{"formula": "Sn2SiGe2", "sg": "R3m", "case": "at 2 GPa", "xc": "r2SCAN", "change in volume [%]": -3.167}
{"formula": "ordered Hf0.5Zr1.5Pd", "sg": "P4mm", "case": "under an applied pressure of 4 GPa", "xc": "r2SCAN", "change in volume [%]": -2.845}